First-principles data

With r2SCAN+rVV10, we obtain for the reaction [C4H10N]* + MoCl5 → Cl* + [C4H10N]MoCl4 at a full inhibitor layer of butylamine (bound by BuNH2 → C4H10N* + ½ H2; 6.1 per nm²) on clean W(110) (slab cell with a surface area of 1.48 nm²) (remark: not checked against measurements; the top may be a constrained point on the way into the layer) an energy of the transition state with respect to the separated reactants of -0.03 eV.
With rev-vdW-DF2//r2SCAN+rVV10, we obtain for the reaction [C2H5S]* + HfCl4 → Cl* + [C2H5S]HfCl3 at a full inhibitor layer of diethyl sulfide (bound by Et2S → C2H5S* + C2H5*; 2.5 per nm²) on bare Ru(0001) (1.57 nm² cell) (remark: not checked against measurements; from a constrained structure, not a true saddle; the products lie above the transition state) an energy of the transition state with respect to the separated reactants of 0.54 eV.
Calculations on the reaction Si-O + HF → Si-F + H-O of one molecule with one Si-O bond in amorphous SiO2 (at one 1.63 Å bond picked for a low transition state, with the attacked Si bonded to 4 O, and the leaving O to 2 Si at an angle of 125° to the bond) with rev-vdW-DF2 on r2SCAN+rVV10 geometries (remark: barely checked against measurements; a learned potential made the glass; probably about 0.2 eV too low, to judge by coupled cluster on molecules) yield a reaction barrier measured from the free molecule and the empty glass of 0.49 eV and a ΔE‡ relative to the molecule's lowest minimum beside the bond of 0.84 eV.
Calculations on the reaction N-H* + HfCp2Me2 → N-Hf(C5H5)2Me* + CH4 (HfCp2Me2 = bis(cyclopentadienyl)dimethylhafnium) at a full inhibitor layer of butanal (bound by butanal → C4H8O*; 0.9 per nm²) on a-Si3N4 slab terminated by NH2 (4.3 nm⁻²) and NH (4.3 nm⁻²) (slab cell with a surface area of 1.16 nm²) with ωB97M-V//r2SCAN+rVV10 (remark: not checked against measurements; its edge-sharing tetrahedra may be unusually reactive; one patch of a glass that a learned potential made; the slab has a lower form) yield an energy of the transition state with respect to the separated reactants of 0.04 eV, a barrier height measured from the adsorbed state of 1.05 eV, a ΔE‡ shift of the TS level by the inhibitor (inhibited − uninhibited, best site on each) of -0.09 eV, a ΔE, separated reactants → adsorbed products of -2.06 eV and a reaction energy between isolated reactants and isolated products of -1.83 eV.
With optB88-vdW//r2SCAN+rVV10, we obtain for the reaction O-[C3H9Si]* + Mo(MeCp)(CO)2(NO) → O-Mo(CO)2(NO)* + [C3H9Si]MeCp (Mo(MeCp)(CO)2(NO) = dicarbonyl(methylcyclopentadienyl)(nitrosyl)molybdenum) at a full inhibitor layer of (dimethylamino)trimethylsilane (bound by SiMe3(NMe2) + H* → SiC3H9* + C2H7N; 2.7 per nm²) on a-Al2O3 with an OH site density of 7.2 sites/nm² (slab cell with a surface area of 1.11 nm²) (remark: not checked against measurements; one patch of a glass that a learned potential made; the slab has a lower form) an energy of the transition state with respect to the separated reactants of 2.34 eV, a barrier height measured from the adsorbed state of 3.28 eV, a ΔE, separated reactants → adsorbed products of 1.14 eV and a reaction energy between isolated reactants and isolated products of 2.32 eV.
Calculations on the reaction O-H* + Ru(EtCp)2 → O-Ru(EtCp)* + EtCpH (Ru(EtCp)2 = bis(ethylcyclopentadienyl)ruthenium) at a full inhibitor layer of (dimethylamino)trimethylsilane (bound by SiMe3(NMe2) + H* → SiC3H9* + C2H7N; 3.4 per nm²), less one molecule per cell, on a-TiO2 with an OH site density of 4.1 sites/nm² (slab cell with a surface area of 1.46 nm²) with r2SCAN+rVV10 (remark: not checked against measurements; one patch of a glass that a learned potential made) yield an energy of the transition state with respect to the separated reactants of 1.09 eV, a barrier height measured from the adsorbed state of 2.05 eV, a ΔE‡ shift of the TS level by the inhibitor (inhibited − uninhibited, best site on each) of 0.68 eV, a ΔE, separated reactants → adsorbed products of 0.04 eV and a reaction energy between isolated reactants and isolated products of 1.33 eV.
With ωB97M-V//r2SCAN+rVV10, we obtain for the reaction O-H* + WF6 → O-WF5* + HF on a-HfO2 with an OH site density of 6.7 sites/nm² (slab cell with a surface area of 1.19 nm²) (remark: r2SCAN+rVV10 missed its lab check on barriers; a higher saddle may lie on the way; a lower path may exist; one patch of a glass that a learned potential made) an energy of the transition state with respect to the separated reactants of -1.19 eV.
Calculations on the reaction WF6 → WF5* + F* at a full inhibitor layer of acetylacetone (enol) (bound by Hacac → C5H7O2* + ½ H2; 3.4 per nm²) on clean TiN(100) (slab cell with a surface area of 1.78 nm²) with optB88-vdW//r2SCAN+rVV10 (remark: not checked against measurements) yield an energy of the transition state with respect to the separated reactants of 1.07 eV and a ΔE‡ shift of the TS level by the inhibitor (inhibited − uninhibited, best site on each) of 3.72 eV.
Calculations on the reaction Hf-O + H2O → Hf-OH + H-O of one molecule with one Hf-O bond in HfSiO4 glass (attack on Hf bonded to 6 O, cleaving one typical 2.07 Å bond to O that links 3 Hf, at 98° and 138° to that bond) with r2SCAN on r2SCAN+rVV10 geometries (remark: barely checked against measurements; a learned potential made the glass; other bonds change too; probably about 0.2 eV too low, to judge by coupled cluster on molecules; the search is unsure in glasses with a metal; the attacked bond doesn't fully break) yield a reaction barrier measured from the free molecule and the empty glass of 0.39 eV.
Calculations on the reaction RuO4 → RuO3* + O* at a full inhibitor layer of benzotriazole (bound by benzotriazole → C6H4N3* + ½ H2; 4.7 per nm²), less one molecule per cell, on clean Cu(111) (slab cell with a surface area of 1.48 nm²) with optB88-vdW//r2SCAN+rVV10 (remark: not checked against measurements; from a constrained structure, not a true saddle; its electronic state is in doubt; the inhibitors move aside, over an unknown barrier; the top may be a constrained point on the way into the layer) yield an energy of the transition state with respect to the separated reactants of -0.45 eV and a ΔE‡ shift of the TS level by the inhibitor (inhibited − uninhibited, best site on each) of 1.44 eV.
Calculations on the reaction Mo(CO)6 → Mo(CO)5* + CO* at a full inhibitor layer of butylamine (bound by BuNH2 → C4H10N* + ½ H2; 5.9 per nm²) on bare Mo(110) (1.54 nm² cell) with rev-vdW-DF2//r2SCAN+rVV10 (remark: not checked against measurements; the inhibitors move aside, over an unknown barrier; the top may be a constrained point on the way into the layer) yield an energy of the transition state with respect to the separated reactants of 3.42 eV and a ΔE‡ shift of the TS level by the inhibitor (inhibited − uninhibited, best site on each) of 8.04 eV.
Calculations on the reaction O-H* + MoO2Cl2 → O-MoO2Cl* + HCl at a full inhibitor layer of butanethiol (bound by BuSH + OH* → C4H9S* + H2O; 3.0 per nm²), less one molecule per cell, on hydroxylated monoclinic ZrO2(-111), with 4.5 bridging OH per nm² (1.33 nm² cell) with ωB97M-V//r2SCAN+rVV10 (remark: not checked against measurements; from a constrained structure, not a true saddle; the products lie above the transition state) yield an energy of the transition state with respect to the separated reactants of -0.84 eV and a ΔE‡ shift of the TS level by the inhibitor (inhibited − uninhibited, best site on each) of 1.31 eV.